Computed values

With GGA-PBE, we obtain for La2FeAlO6 (P4/mmm) (at 3 GPa) a volume of 11.1 Å³/atom.
Calculations on InGe2SbSe5 (P3m1) with LDA yield a computed Eg (direct) of 0.498 eV.
Calculations on SrCaCo4As4 (C2/m) with GGA-PBEsol yield a heat of formation of -0.64 eV per atom.
Calculations on Li3AlAs2Mo2O14 (P-1) (-2.4% [001] uniaxial strain) with GGA-PBE yield a strain energy per atom of 2.566 meV/atom and a σ_uniaxial (tensile > 0) of -2.718 GPa.